sp²-hybridized amorphous BN, reaction B-N + HF → B-F + H-N of one molecule with one B-N bond, final state of the reaction at one typical site: 1.42 Å bond, attacked B with 3 N neighbors, leaving N with 3 B neighbors, angles to the bond 102° and 115°; r2SCAN+rVV10 (remark: the glass is a bond-switching model; the molecule splits at another bond first; the attacked bond doesn't fully break); distance from the attacked B to the leaving N: 1.56 Å; distance from the attacked B to the molecule's F: 1.40 Å; distance from the molecule's F to the transferred H: 2.35 Å; distance from the leaving N to the transferred H: 1.03 Å
amorphous SiBCN with 8% H (modelled as Si28B24N54C8H10), reaction B-N + H2 → B-H + H-N of one molecule with one B-N bond, at one 1.49 Å bond picked as typical, with the attacked B bonded to 2 N and 1 C, and the leaving N to 1 B and 2 Si at angles of 104° and 129° to the bond, with the molecule beside it, before it reacts; r2SCAN+rVV10 (remark: the glass is a bond-switching model); distance from the attacked B to the leaving N: 1.49 Å; distance from the attacked B to the molecule's attacking H: 3.75 Å; distance from the molecule's attacking H to the transferred H: 0.75 Å; distance from the leaving N to the transferred H: 4.26 Å